According to PBEsol ΔSCF on r²SCAN+rVV10 geometries, a C atom (in C3H9AlN; bonded to 3 H and N; one of 3 alike) of reacted AlH3(NMe3) (split into C3H9AlN (on Ir) and 3 × H (on Ir)) on bare Ir(111) (coverage 0.98 per nm²) (remark: not checked against measurements; other products may be lower; the hole is probably overscreened in this small cell; a charge-transfer final state, so the main line may lie higher) has a core-level C 1s binding-energy shift (relative to C bonded to 3 H and N in gaseous AlH3(NMe3), after adding the adsorbate-free surface's work function) of 1.07 eV.

According to LDA on r²SCAN+rVV10 geometries, a free-standing (100) film of 6 cation layers cut from body-centred tetragonal (P42/mnm) GaN (Miller indices referred to a 5.5 × 5.5 × 3.2 Å cell, 2×1 surface cell, 2 H2O adsorbed per 35 Å² cell on each surface) (remark: the same calculation in r2SCAN+rVV10 missed its lab check) has a γ_surf (mean of both faces, relative to the crystal and free H2O at 0 K) of -0.59 J/m^2 and an E_ads per H2O on the clean slab (negative if exothermic) of -2.091 eV.